Calculated properties

## OsPTe (No. 14), element: Te
a learned potential, harmonic, on a structure that the potential relaxed and DFT didn't results
lowest Γ-point optical phonon frequency from a machine-learned potential (negative if imaginary): 112 cm^-1
ML-potential frequency of the top Gamma-point phonon excluding the LO shift: 484 cm^-1
minimum phonon frequency over cell-doubling q-points with a machine-learned interatomic potential (negative values denote imaginary frequencies): 67 cm^-1
most negative phonon frequency (MLIP, 0 if no imaginary modes): 0 cm^-1
highest phonon frequency from a machine-learned interatomic potential: 485 cm^-1
mean phonon frequency ⟨ω⟩ (MLIP): 236 cm^-1

## Au3Mg2LaCaTe2 (No. 129)
DFT (r2SCAN) results
heat of formation: -1.1 eV atom⁻¹